PBEsol ΔSCF on r2SCAN+rVV10 geometries run on bixbyite (Ia-3) Y2O3 with a hydroxylated (111) face carrying bridging OH at an areal density of 3.1 nm⁻², surface Y atom (bonded to 6 O, and to S of the adsorbate; 1.5 Å below the adsorbate-free surface's top heavy atom) beside reacted EtSH (split into C2H5S (on Y) and H (on O)), coverage 0.52 × 10¹⁴ cm⁻² (remark: its lab check passed, but had no case like this; its calibration, in a metal, may not carry over; other products may be lower; less sure for a transition metal in a compound) finished: core-level Y 3d5/2 binding energy (from the vacuum level of the adsorbate-free surface, calibrated to one measured line) = 160.42 eV